First-principles data

formula, system, theory, remark, initial-state O 1s binding-energy shift (relative to its element's mean in the defect-free film) [eV], initial-state O 1s binding-energy shift (relative to the same atom without the defect) [eV]
amorphous InGaZnO4, "O atom (bonded to 2 In and 2 Zn; 2.81 Å from the defect) at an O vacancy holding one H (charge -1; as H on metal; the missing O was bonded to 3 In and 1 Ga; nearest metals Ga at 1.5 Å, Zn at 1.9 Å, Ga at 2.2 Å, Zn at 3.2 Å and Ga at 3.3 Å)", r²SCAN, "not checked against measurements; a learned potential made the glass; metals trap two of the electrons, and in HSE06 such forms are almost never as stable as charge +1; without the cell's charged background, about 0.2 eV higher per unit of positive charge; with the core hole its sign may differ", -0.62, -0.06